First-principles data

Ti5Al11 [Pmm2], Zn substituting for Al (site 2 of 11), 9.09% Zn by r2SCAN => density of states N(E) averaged over approximately E<sub>F</sub> ± 0.4 eV 0.703 states/eV per atom
tetragonal KHI<sub>2</sub> [No. 140], (100) surface plane, 7.9 Å thick by HSE12s => calculated band gap E<sub>g</sub> 5.04 eV
orthorhombic Ti<sub>2</sub>I<sub>5</sub>Br [No. 38] by optB88-vdW => formation enthalpy -1.39 eV/atom
B3 beryllium selenide, bismuth substitutional on selenium (Bi<sub>Se</sub>), sublattice concentration 1/27 by PET-OMat-S (machine-learned potential) => substitution energy E<sub>sub</sub> 4.03 eV
monoclinic SrAu<sub>3</sub>Ge [No. 12], neutral strontium vacancy (V<sub>Sr</sub>), 30-atom supercell, elemental reference states by vdW-DF3-opt1 (remark: doubtful: it includes the strain energy of another functional's geometry) => formation energy 3.58 eV
Bi<sub>2</sub>STeI<sub>2</sub>, neutral bismuth vacancy (V<sub>Bi</sub>) (next to 3 I, 2 S and 1 Te) in a sheet, simulation box of 36 atoms by r2SCAN+D4 (remark: doubtful) => electron affinity (EA) 5.10 eV
orthorhombic Ge<sub>2</sub>Si [No. 36] by HSE06 => calculated minimum direct band gap 0.906 eV
monoclinic AgAu<sub>3</sub>Sn [No. 15] by OFR2 => density of states N(E) averaged over approximately E<sub>F</sub> ± 0.2 eV 0.275 states/eV per atom
hexagonal SrAuP [No. 187] by PBEsol => formation enthalpy -0.95 eV/atom
hexagonal Hf<sub>3</sub>O [No. 182] by r2SCAN => unit cell dimension a 5.571 Å, unit-cell parameter c 5.099 Å, theoretical density 13.37 g/cm^3, avg. NN distance r<sub>NN</sub> 2.245 Å, smallest interatomic separation 2.245 Å
orthorhombic In<sub>3</sub>Ga<sub>2</sub>P<sub>5</sub> [No. 44] by PET-MAD-S 1.6 (machine-learned potential) (remark: without LO-TO splitting) => highest-frequency Γ mode without LO–TO splitting 363 cm⁻¹
rhombohedral Nb<sub>2</sub>WB<sub>6</sub> [No. 166] by r2SCAN => calculated band gap E<sub>g</sub> 0.00 eV
cubic TiMnIrSn [No. 216], neutral antisite iridium on the manganese sublattice (Ir<sub>Mn</sub>), simulation box of 32 atoms by r2SCAN (remark: doubtful: the moment doesn't fit the electron count, so bands are partly filled on this k-mesh) => total spin moment m<sub>s</sub> of the cell 16.58 μ_B, largest single-site spin moment (m<sub>max</sub>) 3.452 μ_B
Cd2Hg5Te7 [I-4m2], neutral Cd vacancy, 28-atom cell by r2SCAN => average displacement of first-nearest-neighbor atoms away from the defect site -0.236 Å, maximum atomic displacement in the host lattice 0.262 Å
Co2AgCu2Al5 [Cm], (010) surface, 8.0 Å film by r2SCAN => avg. NN distance r<sub>NN</sub> 2.410 Å, slab thickness between the outermost nuclei 6.317 Å, smallest interatomic separation 2.341 Å
trigonal PbGeTeO<sub>6</sub> [No. 149], (11-20) surface plane, 5.1 Å thick by N12 => electron affinity (EA) 3.67 eV
orthorhombic Tl<sub>2</sub>SnTe<sub>5</sub> [No. 69], antimony substitutional on tellurium (Sb<sub>Te</sub>) (4-fold site), sublattice concentration 1/20 by r2SCAN (remark: doubtful: the moment doesn't fit the electron count, so bands are partly filled on this k-mesh) => total spin moment m<sub>s</sub> of the cell 0.889 μ_B, largest single-site spin moment (m<sub>max</sub>) 0.284 μ_B
monoclinic Zn<sub>2</sub>Y<sub>3</sub>InGe<sub>2</sub>N<sub>8</sub> [No. 5] by r2SCAN => theoretical density 5.550 g/cm^3, avg. NN distance r<sub>NN</sub> 1.996 Å, unit cell dimension a 6.961 Å, unit-cell parameter b 9.531 Å, unit-cell parameter c 6.941 Å, lattice angle β of the conventional cell 90.11 °
AuSnBi [P3m1], (11-20) surface, 6.3 Å film by PBEsol => E<sub>vac</sub> − E<sub>F</sub> 4.31 eV
tetragonal TiGeO<sub>4</sub> [No. 88] by MACE-MPA-0 (machine-learned potential) => Hill shear modulus 43.19 GPa, aggregate Young's modulus Y (VRH) 119.6 GPa, elastic constant C<sub>11</sub> 419.8 GPa, elastic constant C<sub>12</sub> 150.1 GPa, elastic constant C<sub>13</sub> 105.8 GPa, elastic constant C<sub>33</sub> 172.0 GPa
RhCoCu2Al6 [P3m1], (11-20) slab, 6.1 Å slab by HSE03 (remark: doubtful: it includes the strain energy of another functional's geometry) => surface formation energy 1.58 J m-2
VPt9Pd2 [P4/mmm], Au substituting for Pt (site 4 of 4), 1 in 36 by r2SCAN+rVV10 (remark: doubtful) => total spin moment m<sub>s</sub> of the cell 3.163 μ_B
rhombohedral Sr<sub>2</sub>BiI [No. 166], (11-20) surface plane, 9.7 Å thick by HSEsol => calculated minimum direct band gap 1.248 eV
AlIn3O6 [Imm2] by HSEsol (remark: doubtful: it includes the strain energy of another functional's geometry) => ΔE<sub>mix</sub> vs. P63/mmc Al<sub>2</sub>O<sub>3</sub> and P63/mmc In<sub>2</sub>O<sub>3</sub> 161.6 meV per atom